DFT results

formula, symmetry, case, theory, remark, result
wurtzite ZnO, P63mc, "In on Zn's site next to N on O's site, charge +1, spin 1/2, about C1 symmetry, nucleus: O with 4 Zn at 1.97 to 1.99 Å, 3.12 Å from the atom with the most spin", r2SCAN on HSE06 geometries, -, ¹⁷O NQCC -0.67 MHz; site spin magnetisation (Voronoi-cell integration) 0.053 electrons
"aqueous conversion of [TeO(C3H3O4)2(OH)3]⁻ (octahedral, singlet, ligand bound by 2 carboxyl O, protonated at carboxyl O ×2) to [TeO(C3H2O4)(C3H3O4)(OH)2]⁻ (octahedral, singlet, ligand bound by 3 carboxyl O, protonated at carboxyl O)", -, "balanced by liquid water; ligand, in any protonation state: malonate", ωB97M-V/SMD//B3LYP-D4 with no outer waters, not checked against measurements, standard free energy change ΔG° at 25 °C 3.0 kJ/mol
HfO₂ (polar orthorhombic Pca2₁) doped with Sr on 6.25% of the cation sublattice and charge-balanced by vacancies on 3.12% of O sites, -, "(111) film at -2% biaxial strain, one quasi-random Hf30Sr2O62 cell, uniform polarization reversal with the polar and spacer layers swapping roles", r2SCAN+rVV10, -, V‡ per cation site 33.23 Å³; calculated band gap (at the transition state) 4.26 eV
bare Rh(111), -, "ordered monolayer of the thiol C6H5F9S (R-SH → RS* + ½ H2, R = 1H,1H,2H,2H-perfluorohexyl), 3.22 molecules per nm², 2 per cell", optB88-vdW on rev-vdW-DF2 geometries, this kind of calculation missed its lab check; such changes were mostly too negative; noisy by about 0.05 eV, work function shift ΔΦ on coating -0.10 eV
amorphous GaZnO_x (Ga/Zn = 1/5), -, "Zn atom (bonded to 5 O; 2.86 Å from the defect) at interstitial H (charge +1; as a hydroxyl; nearest metals Ga at 2.5 Å, Zn at 2.6 Å, Zn at 2.9 Å, Zn at 2.9 Å and Zn at 3.0 Å)", r²SCAN, "such values missed their lab check; a learned potential made the glass; the sign means little, as η is near 1", ⁶⁷Zn NMR quadrupolar coupling parameter C_Q -16.0 MHz; η_Q 0.95
H at the Σ3 (111)[1-10] symmetric tilt grain boundary (coherent twin) in fcc Al, -, "interstitial, 1.21 solute atoms per nm²", r2SCAN + Landauer transport, this method missed its lab check on pure metals' clean boundaries; the solute hardly binds there; the solute's site lies off the boundary plane; may not be converged; the boundary changed form in its last relaxation, "excess specific resistance relative to the clean boundary 0.036 fΩ m²; areal resistance 0.172 fΩ m²; mean electron reflectivity 19.4 %; area-normalised Landauer conductance, G/A 1.128 ×10¹⁵ S/m²"
ZrSi2, Cmcm, "B trapped at a vacancy of Si, the lowest of the inequivalent Si sites, B next to 2 Si, including the vacancy's formation, B taken from B2H6 with release of H2, removed Si referred to the pure element", r²SCAN, not checked against measurements, energy of solution ΔE_sol (ZPE not included) 0.39 eV; dissolution energy including zero-point vibrational energy 0.03 eV
reaction H2* + I* → HI* + H* on Al/Cu-terminated θ-CuAl2(101), -, -, harmonic transition-state theory on r2SCAN+rVV10//rev-vdW-DF2, the same calculation in rev-vdW-DF2 missed its lab check on barriers, "log10 k_fwd (s⁻¹ per site, unit coverages) at 200 °C -3.1; log10 k_fwd (s⁻¹ per site, unit coverages) at 300 °C -0.9; log10 k_fwd (s⁻¹ per site, unit coverages) at 400 °C 0.7; lg(k_rev/s⁻¹) at 300 °C, site-normalised, unit coverages 12.4"
gas-phase proton-transfer reaction PtClI(CO)₂ + HI → PtI₂(CO)₂ + HCl, -, -, ωB97X-D3(BJ), -, "entropy of activation at 298 K with respect to the free reactants (singlet channel, 1 bar standard state) -147.0 J/(mol K); ΔE_ZPE (singlet TS minus separated reactants) -3.3 kJ/mol"
surface decomposition of CH₂CCHC(CH₂)O* to CH₂C(O)CHCCH* + H* on the Al termination of NiAl(100), -, -, r2SCAN+rVV10//rev-vdW-DF2, the same calculation in rev-vdW-DF2 missed its lab check, activation energy (E_a) relative to the adsorbed reactant state 0.70 eV
hafnon (HfSiO₄), -, "defect pair of silicon on the hafnium site and hafnium-site titanium, in its lowest form at each charge", r²SCAN, not checked against measurements, "ε(+/0) − E_v 0.10 eV; d(E_T − E_V)/dp, +1/0 level 12 meV/GPa; pressure coefficient of E_C − ε(+1/0) 13 meV/GPa"
ZrSiO₄, I4₁/amd, "defect pair of silicon-site phosphorus and a missing oxygen atom, charge 0, spin 1/2, about Cs symmetry, nucleus: Si with 4 O at 1.63 Å, 3.62 Å from the atom with the most spin", DD-PBE0 on HSE06 geometries, -, site spin magnetisation (Voronoi-cell integration) 0.006 electrons